DFT results

We ran HSE06 hybrid DFT on orthorhombic La₂Br₄ICl (space group #38) (sheared by +3.6% between the [010] and [100] axes) and found that its calculated smallest direct gap is 3.419 eV.

We ran optB88-vdW on Ba3GaO4F (space group I4/mcm) and found that its calculated smallest direct gap is 4.282 eV.

We ran rSCAN on orthorhombic AlSc₂YN₄ (space group #65) and found that its calculated smallest direct gap is 0.615 eV.

When CoIr3Sb4Te4 (space group R3) (+1.2% biaxial strain in the (0001) plane) is calculated with GLLB-SC, the calculated smallest direct gap is 1.041 eV.